## outward diffusion of F at the Si-terminated hexagonal MoSi2(10-11) surface, the most weakly bound atom of an adsorbed layer of 9.8 F atoms/nm² (7 per cell), with the others left on the surface, from its most stable site 2.15 to 4.3 Å deep to that up to 2.15 Å deep
RPBE on rescaled rev-vdW-DF2 geometries results
remark: not checked against measurements; metastable, as a structure with a displaced host atom lies lower
overall barrier (without zero-point energy): 0.52 eV